Computed values

Cu in Fm3̄m, #225, substitutional Mn-F pair (both on Cu sites), 108 sites, pair separation 4.59 Å, site-to-site distance 4.37 Å, zero shared host neighbours / DFT-r2SCAN / shortest F-Cu distance 2.23 Å / displacement of F off the lattice site 0.39 Å